DFT results

TiGeO4 [P-42_1m], -2.25% (001) biaxial strain, out-of-plane dimension fixed
functional: PBE0
calculated minimum vertical band gap: 4.030 eV